Calculated properties

According to r²SCAN, the Cu_Co-O_i pair in cubic Co (Fm-3m) (supercell of 108 sites, pair distance 2.00 Å, 4 shared host neighbours, O with 5 neighbouring Co) has an atomic magnetic moment of copper of 0.03 Bohr magnetons and an atomic magnetic moment of oxygen of 0.15 Bohr magnetons.